monoclinic bismuth triborate [C2, no. 5] | r2SCAN+rVV10 | formation energy: -2.33 eV atom⁻¹
monoclinic ordered Na0.5Li0.5VMoO6 [C2/m, no. 12] | r2SCAN+rVV10 | formation energy: -2.27 eV atom⁻¹
BeGeAs2 [Pca21] | r²SCAN | formation energy: -0.24 eV atom⁻¹
RbTaO3 [R3m] | r²SCAN | formation energy: -2.83 eV atom⁻¹
Na3Sr2NbO6 [Fddd] | r²SCAN | formation energy: -2.61 eV atom⁻¹
rhombohedral ordered Na0.5Li0.5InTe2 [R-3m, no. 166] | r2SCAN+rVV10 | formation energy: -0.68 eV atom⁻¹
triclinic Zn18InZr20N40 [P1, no. 1] | r²SCAN | formation energy: -1.09 eV atom⁻¹
orthorhombic Sn2GeO6 [Pbcn, no. 60] | r²SCAN | formation energy: -1.81 eV atom⁻¹